## Cu2CdGeSe2S2 (space group C2), (100) surface
r²SCAN results
remark: may be polar
surface energy σ: 0.89 J m⁻²

## hexagonal BaY₃(O₂)F₉ (space group P-6m2), (10-10) surface plane
r2SCAN+rVV10 results
remark: perhaps lowered by a distortion
surface energy σ: 0.82 J m⁻²

## hexagonal KBaAu₄ (space group P6/mmm), (11-24) surface plane
r²SCAN results
surface energy σ: 0.50 J m⁻²

## (NO)(PF6) (space group Cm), (11-1) surface
r2SCAN+rVV10 results
surface energy σ: 0.17 J m⁻²

## tetragonal Pb₄HfTi₃O₁₂ (space group I4mm), (100) surface plane
r²SCAN results
surface energy σ: 0.85 J m⁻²

## tetragonal Au₃SbO₄ (space group I-42m), (100) surface plane
r²SCAN results
surface energy σ: 0.22 J m⁻²

## RbPrZnS3 (space group Pnma), (100) surface
r2SCAN+rVV10 results
surface energy σ: 0.58 J m⁻²

## hexagonal CdIn (space group P6₃/mmc), (10-12) surface plane
r2SCAN+rVV10 results
surface energy σ: 0.64 J m⁻²

## tetragonal Li₂CuVS₄ (space group P-42m), (110) surface plane
r²SCAN results
surface energy σ: 0.31 J m⁻²

## orthorhombic BiSc₅Se₄ (space group Immm), (105) surface plane
r²SCAN results
surface energy σ: 0.46 J m⁻²

## monoclinic Y₂NiGeO₆ (space group P2₁/c), (100) surface plane
r2SCAN+U results
surface energy σ: 1.57 J m⁻²

## Pt5P5HS5Cl2 (space group Cc), (710) surface
r²SCAN results
surface energy σ: 0.73 J m⁻²

## hexagonal BaAs₂O₆ (space group P6₃/mcm), (10-10) surface plane
r²SCAN results
surface energy σ: 0.70 J m⁻²

## orthorhombic Ba₃Au₄Al₄ (space group Immm), (112) surface plane
r²SCAN results
surface energy σ: 0.71 J m⁻²

## WSbI (space group P63mc), (20-23) surface
r2SCAN+rVV10 results
remark: may be polar
surface energy σ: 0.31 J m⁻²

## Cu3Sn2Si3P6 (space group I-43m), (100) surface
PBEsol results
remark: may be polar
surface energy σ: 0.91 J m⁻²

## cubic K₂TiTeO₆ (space group Fm-3m), (211) surface plane
r²SCAN results
surface energy σ: 0.87 J m⁻²

## SrB2O4 (space group Pccn), (010) surface
r²SCAN results
surface energy σ: 0.35 J m⁻²

## Al4Si3O12 (space group Pnma), (011) surface
r²SCAN results
surface energy σ: 1.21 J m⁻²

## monoclinic Cu₂CdSiSeS₃ (space group Cm), (010) surface plane
r2SCAN+rVV10 results
surface energy σ: 0.76 J m⁻²

## orthorhombic KNb₃O₈ (space group Cmcm), (010) surface plane
r2SCAN+rVV10 results
surface energy σ: 0.33 J m⁻²

## monoclinic FeCo₄Ni₂CuB₄ (space group Pm), (301) surface plane
r²SCAN results
surface energy σ: 2.72 J m⁻²

## tetragonal CoNi₂Ga₇ (space group I4/mmm), (112) surface plane, no spin
r²SCAN results
surface energy σ: 1.28 J m⁻²

## Sc2Pt2SnTe (space group I-42d), (103) surface
r²SCAN results
surface energy σ: 1.30 J m⁻²